First-principles data

compound, symmetry, system, method, remark, result
monoclinic HfO2, P21/c, "Lu on Hf's site next to Zr on Hf's site, charge +1, spin 1, about C1 symmetry, nucleus: Zr with 7 O at 2.07 to 2.18 Å, part of the defect, 3.69 Å from the atom with the most spin", r2SCAN on HSE06 geometries, -, quadrupolar coupling constant of ⁹¹Zr -36.4 MHz; Voronoi atomic spin population ρ -0.019 electrons
hydroxyl-terminated bixbyite Y2O3(111) with 3.1 bridging OH groups per square nanometer, -, "C atom (in CHO2; bonded to H and 2 O) of reacted HCOOH (split into CHO2 (on Y) and H (on O)), coverage 0.52 × 10¹⁴ cm⁻²", r2SCAN ΔSCF on r2SCAN+rVV10 geometries, not checked against measurements; other products may be lower, "initial-state part of the C 1s BE shift, referenced to C bonded to H and 2 O in gaseous HCOOH -0.91 eV"
"*CH3CH(CH3)OH → *CH3CH(CH3)O + *H on PF3*-precovered Ru(0001), 2.9 PF3* nm⁻²", -, surface cell area 1.02 nm², rev-vdW-DF2, -, "oxygen-hydrogen distance in the activated complex (bond being broken) 1.44 Å; imaginary frequency of the transition state (magnitude, rigid slab) 1142 cm⁻¹; q_Bader(ads) at the TS -0.27 e; ZPE correction to the forward barrier -0.25 eV"
O vacancy near the interface of Al2O3/SiO2 on Si(001), -, "interface 4 (bottom Si(001) face against a-SiO2), d = 1.4 Å into the SiO2, site bonded to 2 Si atoms", hybrid DFT (HSE06), one site in one model; this method missed its lab check, defect effective U parameter centered on charge state 0 2.07 eV
an extra In atom in amorphous Zn2SiO4, -, "charge +3, mean over cells", PBEsol on r2SCAN geometries, not checked against measurements; a learned potential made the glass; a lower path may be missing, diffusion barrier for 10 Å of travel starting at the global-minimum site 2.84 eV
Ge(100)-(2×1) passivated with one Br per dimer atom (two per dimer), -, "etch step (*Ge)2GeBr2 + F(g) → (*Ge)GeBr2F + *Ge• (F• breaking the Ge-Ge back bond; once the site has reacted with 1 Br2), 1.28 nm² surface cell", r2SCAN+rVV10, not checked against measurements; includes the strain of a crowded layer; its electronic state is in doubt; one ligand starts as a bridge to another atom; other bonds change too, E(product) − E(separated reactants) -4.17 eV
aqueous equilibrium [WO3(OH)]⁻ + C3H6O3 ⇌ [WO2(C3H4O3)(OH)(H2O)]⁻, -, "ligand, in any protonation state: L-lactate", ωB97M-V/SMD//B3LYP-D4 with 12 explicit outer waters plus a DLPNO-CCSD(T) correction found without them, "not checked against measurements, and ωB97M-V/SMD's mean absolute error on binding constants is 2.5 log units", log_10 K (25 °C) 9.0
surface reaction cyclo[CCHCH(O)CHCH](ads) → cyclo[CCHCHCHCH](ads) + O(ads) on Pt(111), -, -, rev-vdW-DF2, this method missed its lab check, activation barrier relative to the adsorbed reactant 0.97 eV